| Crystal | Space group | Theory | Shear modulus G [GPa] | Modulus of elasticity [GPa] | lab value |
|---|---|---|---|---|---|
| Gd6Si3B | Amm2, orthorhombic | r²SCAN | 41 | 102 | - |
| AlTi(BO3)2 | P2/c | r2SCAN+U | 107 | 273 | - |
| Hg2Hf7O16 | R-3, rhombohedral | r²SCAN | 77 | 205 | - |
| KLi2Ba3Ag2Po2Te6 | Cmm2, orthorhombic | r2SCAN+rVV10 | 19 | 48 | - |
| Na2NbSe3 | C2/m, monoclinic | r2SCAN+rVV10 | 27 | 67 | - |
| Ba5In4Sb6 | Pmmn, orthorhombic | r2SCAN+rVV10 | 23 | 57 | - |
| NpWO6 | P4, tetragonal | r2SCAN+U | 65 | 148 | - |
| AgCu2Sc3S6 | P31m, trigonal | r²SCAN | 29 | 78 | - |
| Ca2HgSi | Fm-3m, cubic | r²SCAN | 34 | 82 | - |
| Mo4Zn5Ga5 | Cmmm, orthorhombic | r²SCAN | 76 | 191 | - |
| LiLa2VO6 | C2, monoclinic | r²SCAN | 40 | 106 | - |
| ZrIrIn | P-62m, hexagonal | r²SCAN | 60 | 161 | - |
| Li2Cd3GeTe3Se3 | P1, triclinic | r²SCAN | 16 | 41 | - |
| Cu24MgAl7S32 | Cmm2, orthorhombic | r²SCAN | 28 | 77 | - |
| Y2GaSi2 | Immm, orthorhombic | r²SCAN | 53 | 132 | - |
| cuprite (copper(I) oxide) | - | r²SCAN | 8 | 22 | shear modulus 10.35 GPa (Cu2O type, Hill average from single-crystal elastic constants, ultrasonic pulse), Young's modulus 30.12 GPa (cuprite, 293 K) |
| Hf3Mo | R-3m, rhombohedral | r²SCAN | 36 | 99 | - |
| MgInAlSnSb4 | I-4, tetragonal | r²SCAN | 22 | 57 | - |
| CsRb2GaOS2 | P21/c, monoclinic | r²SCAN | 11 | 27 | - |
| HgCdI4 | P-1 | r²SCAN | 5 | 13 | - |
| scandium aluminate (ScAlO3) | C2/m, monoclinic | r2SCAN+rVV10 | 85 | 218 | ScAlO3 (perovskite, Pnma): shear modulus 140 GPa (isotropic aggregate value) |
| TiAuIn | F-43m, cubic | r²SCAN | 47 | 125 | - |
| Ag2NiGeO4 | P2/m | r2SCAN+U | 47 | 129 | - |
| K2Cu3O2I | R-3m | r²SCAN | 4 | 12 | - |
| Cu2GaAlSe4 | I-4, tetragonal | r²SCAN | 32 | 83 | - |
| Zn2InGaAs2S2 | Pm, monoclinic | r²SCAN | 35 | 90 | - |
| HfBeAs | P-6m2 | r2SCAN+rVV10 | 40 | 108 | - |
| CaTaNbO4 | Pma2, orthorhombic | r²SCAN | 91 | 231 | - |
| Mg2OsAg | Fm-3m, cubic | r²SCAN | 46 | 122 | - |
| half-Heusler ZrNiGe | F-43m, cubic | r²SCAN | 88 | 221 | - |
| Hf2Nb2C3 | C2/m, monoclinic | r²SCAN | 146 | 359 | - |
| Ni3GeO6 | R3, rhombohedral | r2SCAN+U | 109 | 279 | - |